Simulation summary

Formula; Symmetry; Method; Heat of formation [eV atom⁻¹]
MnScF₅; C2/c; r²SCAN+U; -3.67